First-principles data

When LaAu<sub>3</sub>Ga<sub>2</sub> [C2/m] is calculated with r2SCAN meta-GGA, the maximum ρλ over the transport axes is 24.0 ×10⁻¹⁶ Ω m². We ran r2SCAN meta-GGA on CeCd<sub>2</sub> [P6/mmm] and found that its maximum ρλ over the transport axes is 29.7 ×10⁻¹⁶ Ω m² and its current spin polarisation P is 11 %. We ran r2SCAN+rVV10 on PtAu3Bi6 [P21/c] and found that its maximum ρλ over the transport axes is 22.5 ×10⁻¹⁶ Ω m². When Ag<sub>4</sub>Zn<sub>3</sub> [P6/mmm] is calculated with r2SCAN meta-GGA, the maximum ρλ over the transport axes is 10.0 ×10⁻¹⁶ Ω m². When Mg2Rh3Ge2 [R3m] is calculated with r2SCAN meta-GGA, the maximum ρλ over the transport axes is 21.2 ×10⁻¹⁶ Ω m². We ran r2SCAN meta-GGA on ScHf2ZrP4 [P2/m] and found that its maximum ρλ over the transport axes is 13.6 ×10⁻¹⁶ Ω m². When Mg3In4Sn [C2/m] is calculated with r2SCAN meta-GGA, the maximum ρλ over the transport axes is 13.1 ×10⁻¹⁶ Ω m². When ZrNbAs [I4/mmm] is calculated with r2SCAN meta-GGA, the maximum ρλ over the transport axes is 18.0 ×10⁻¹⁶ Ω m². We ran r2SCAN meta-GGA on Ca<sub>2</sub>Ir<sub>2</sub>ZnAl [Ibam] and found that its maximum ρλ over the transport axes is 63.3 ×10⁻¹⁶ Ω m². When La<sub>2</sub>Y<sub>4</sub>Sb<sub>3</sub>N<sub>2</sub> [I4/mmm] is calculated with r2SCAN+rVV10, the maximum ρλ over the transport axes is 296 ×10⁻¹⁶ Ω m². When Sc4In2O [I4/mmm] is calculated with r2SCAN meta-GGA, the maximum ρλ over the transport axes is 125 ×10⁻¹⁶ Ω m². When Pd<sub>3</sub>Au<sub>2</sub>Zn<sub>2</sub> [C2/m] is calculated with r2SCAN meta-GGA, the maximum ρλ over the transport axes is 11.8 ×10⁻¹⁶ Ω m².